Simulation summary

According to HSE, TaNi4Ga (C2/m) has a mean density of states in a window of roughly ±0.2 eV centred on E_F of 0.314 states/eV per atom. According to GGA-PBEsol, a film with its surfaces parallel to the (101) planes of BaMg intermetallic (thickness: approx. 12 Å) has a mean density of states in a window of roughly ±0.2 eV centred on E_F of 1.060 states/eV per atom. At the HSE level, the (100) surface of V2PtSi2 (P4/mbm) (9.3 Å film) shows a mean density of states in a window of roughly ±0.2 eV centred on E_F of 0.426 states/eV per atom. According to HSE, the (1 0 0) surface of tetragonal barium manganese oxide (Ba2MnO4) (I4/mmm) (9.8 Å thick layer) (remark: not the ground state) has a mean density of states in a window of roughly ±0.2 eV centred on E_F of 0.054 states/eV per atom, a spin polarisation near the Fermi level of -20.53 % and a maximum atom-resolved spin moment of 3.151 μ_B. According to vdW-DF-cx, the (1 1 0) surface of orthorhombic CaLa3Pt2 intermetallic (Pmc21) (4.3 Å thick layer) has a mean density of states in a window of roughly ±0.2 eV centred on E_F of 0.957 states/eV per atom. At the rev-vdW-DF2 level, a film with its surfaces parallel to the (110) planes of W2PtPd3 intermetallic (thickness t ≈ 9 Å (ordered-cell indices)) shows a mean density of states in a window of roughly ±0.2 eV centred on E_F of 0.593 states/eV per atom. At the HSE level, the (0 1 0) surface of orthorhombic AuAl intermetallic (Pnma) (8.8 Å thick layer) (remark: doubtful) shows a mean density of states in a window of roughly ±0.2 eV centred on E_F of 0.224 states/eV per atom. At the HSE level, the (11-20) surface of hexagonal Zn4Rh2GeSi (P-6m2) (8.1 Å thick layer) (remark: doubtful: the cells may differ in a second way, such as a distortion that only some of them made, so their differences needn't come from the stated change) shows a mean density of states in a window of roughly ±0.2 eV centred on E_F of 0.187 states/eV per atom. At the HISS level, the (0001) surface of rhombohedral Zr3NO (R-3) (5.2 Å thick layer) shows a mean density of states in a window of roughly ±0.2 eV centred on E_F of 0.615 states/eV per atom. According to r2SCAN+rVV10, the (1 0 1) surface of tetragonal zirconium niobium nitride (ZrNbN) (P4/nmm) (9.1 Å thick layer) has a mean density of states in a window of roughly ±0.2 eV centred on E_F of 0.776 states/eV per atom. According to GGA-PBEsol, the (11-20) surface of rhombohedral Ti3VC3N (R3m) (6.0 Å thick layer) has a mean density of states in a window of roughly ±0.2 eV centred on E_F of 0.488 states/eV per atom. According to HSE, the (0 0 1) surface of monoclinic titanium nickel silicide (Ti3Ni2Si4) (C2/m) (20.4 Å thick layer) has a mean density of states in a window of roughly ±0.2 eV centred on E_F of 0.337 states/eV per atom. According to BEEF-vdW, the (10-10) surface of C14 V2Ta (8.7 Å thick layer) has a mean density of states in a window of roughly ±0.2 eV centred on E_F of 1.205 states/eV per atom. At the vdW-DF3-opt1 level, a film with its surfaces parallel to the (110) planes of HfAuCuIn intermetallic (approximately 9 Å thick, with Zn on the outermost Cu sites) shows a mean density of states in a window of roughly ±0.2 eV centred on E_F of 0.341 states/eV per atom. According to GGA-PBEsol, the (010) surface of La5YAs6 (C2/m) (12.8 Å film) has a mean density of states in a window of roughly ±0.2 eV centred on E_F of 0.235 states/eV per atom. At the r²SCAN level, the (11-20) surface of rhombohedral Co3Ni2 intermetallic (R-3m) (7.3 Å thick layer) shows a mean density of states in a window of roughly ±0.2 eV centred on E_F of 0.849 states/eV per atom, a spin polarisation near the Fermi level of -67.74 % and a maximum atom-resolved spin moment of 2.085 μ_B.